monoclinic gallium oxide, Li-C pair (Li_{Ga}–C_{O}), charge +2, at a 6-fold site of Ga, 3-fold site of O and a 4-fold site of O, C1 symmetry by PBEsol at r2SCAN's lattice (remark: the structure may be metastable in r2SCAN) -> mean C–O distance (defect C to 2 O neighbours) 1.294 Å, mean Li–O distance (defect Li to 2 O neighbours) 1.841 Å
HZO (HfZrO4) (#7), Y-C pair (Y_{Hf}–C_{O}), C1-symmetry defect of charge +1 at a 3-fold coordinated oxygen site, polar orthorhombic structure with alternating (001) layers of hafnium and zirconium by PBEsol at r2SCAN's lattice -> mean C–O distance (defect C to 2 O neighbours) 1.486 Å
hafnium oxide (HfO2) (#29), La-C pair (La_{Hf}–C_{O}), defect charge +1, O site with CN = 4, C1 point symmetry by HSE06 at r2SCAN's lattice -> mean C–O distance (defect C to 2 O neighbours) 1.484 Å
monoclinic zirconia (#14), Ti-C pair (Ti_{Zr}–C_{O}), defect charge +4, O site with CN = 3, C1 point symmetry by PBEsol at r2SCAN's lattice (remark: the structure may be metastable in r2SCAN) -> mean C–O distance (defect C to 2 O neighbours) 1.289 Å